First-principles data

When the (100) facet of Rh3Pt (I4/mmm, No. 139) (t_film = 9.5 Å) is calculated with HISS, the calculated bandgap energy is 0.00 eV.